Computed values

* In₂GaAlP₄ [R3m], (0001) biaxial strain, ε = -0.8%: GFN1-xTB (tight binding) volume per atom 24 Å^3/atom
* ScBi₃Ru₂O₉ [C2/m], under 20 GPa pressure: r²SCAN volume per atom 12 Å^3/atom
* CrPt₁₂Zn₃ [P4/mmm], (001) biaxial strain, ε = -1.5%: r2SCAN+rVV10 volume per atom 14 Å^3/atom
* SrY₂S₃ [P-3m1], starting from P-3m1 structure 1: PET-OMat-S (machine-learned potential) volume per atom 23 Å^3/atom